Calculated properties

- GaAs, Brᵢ migration, zinc-blende, singly negative: CCSD(T) embedded in RPA+ (remark: not checked against measurements) E_mig for diffusion in three dimensions 0.81 eV
- Sc₅SiSe₄(0 0 1) in I4/m, tetragonal, Sc₅SiSe₄-terminated, with Sc₅SiSe₄ beneath: r2SCAN isotropic surface stress f (tensile positive) 1.7 N/m
- Gd3YO6 in R-3, (21-34) surface, ending in GdO2 over Gd: r2SCAN calculated Eg(surface) 2.73 eV
- C₉H₅N₃ in P2₁/c, monoclinic, substitutional silicon on the nitrogen site (Si_N), 4e (0.38, 0.04, 0.66): r2SCAN+rVV10 with HSE06 band edges (0/1+) thermodynamic transition level above the valence band edge 0.77 eV, donor ionization energy (0/1+) 2.36 eV
- Ti3P-type Ta₃Si(0 0 1), Ta-terminated, with Ta and TaSi beneath: r2SCAN Ta surface-atom displacement along the outward normal, referenced to the slab center -0.07 angstrom
- cubic diamond (C), hydrogen in an interstitial position adjacent to a beryllium substitutional (Hᵢ–Be_C): HSE06 acceptor ionization energy (1-/0) 0.77 eV, (1-/0) thermodynamic transition level below the conduction band edge 4.53 eV
- BaZnTe₂O₇ in Ama2, orthorhombic, neutral oxygen vacancy (V_O), 4b lattice site, (x, y, z) = (0.25, 0.48, 0.97), O-rich chemical potential limit: r2SCAN defect formation energy 2.29 eV
- orthorhombic LaTaO₄, oxygen vacancy (V_O), 4a (0, 0.09, 0.58): r2SCAN with HSE06 band edges (remark: further charges may be stable; The perfect crystal gains by a distortion that a defect or a carrier set off in the larger supercell, so it is probably unstable at 0 K, and these numbers are for the undistorted form) unpaired electron count at charge +2 0.00, unpaired electron count at charge +1 1, unpaired electron count at charge 0 0.00